We ran r2SCAN+rVV10 on SrGeSe2 (Pmc21) and found that its density is 5.11 g/cm³, its energy above competing phases is 43 meV/atom and its cohesive energy is 4.14 eV/atom.

When CaCoOS (P6_3mc) is calculated with r2SCAN+rVV10, the density is 3.72 g/cm³, the energy above competing phases is 2 meV/atom and the cohesive energy is 5.17 eV/atom.